First-principles data

orthorhombic RbLiCuF6 (Imma); DFT (r2SCAN); maximum sphere-projected spin moment: 0.61 Bohr magnetons; E(best non-AM order) − E(best AM order): -3.1 meV per magnetic atom
orthorhombic Ti3MnN (Cmcm); DFT (r2SCAN); maximum sphere-projected spin moment: 3.45 Bohr magnetons
serrabrancaite (MnPO4·H2O); r2SCAN+U; maximum sphere-projected spin moment: 3.34 Bohr magnetons; E(best non-AM order) − E(best AM order): -4.1 meV per magnetic atom
orthorhombic Ti3Fe4P4 (Immm); DFT (r2SCAN); maximum sphere-projected spin moment: 1.13 Bohr magnetons; E(best non-AM order) − E(best AM order): -15 meV per magnetic atom
triclinic Mn2CrSe4 (P1); DFT (r2SCAN); maximum sphere-projected spin moment: 3.81 Bohr magnetons
triclinic CeTi2O5 (P-1); r2SCAN+U; maximum sphere-projected spin moment: 0.95 Bohr magnetons; E(best non-AM order) − E(best AM order): -32 meV per magnetic atom
monoclinic Na2PdF5 (C2/m); DFT (r2SCAN); maximum sphere-projected spin moment: 0.44 Bohr magnetons
triclinic Sr2Co(SeO3)3 (P-1); r2SCAN+U; maximum sphere-projected spin moment: 2.60 Bohr magnetons